amorphous Si3N4 with surface densities of 4.3 NH2 and 4.3 NH per nm², reaction N-H* + MoO2Br2 → N-MoO2Br* + HBr, supercell area of 1.16 nm²; r2SCAN+rVV10 (remark: its edge-sharing tetrahedra may be unusually reactive; one patch of a glass that a learned potential made; the slab has a lower form); Mo–N bond length of the newly formed bond in the product: 1.91 Å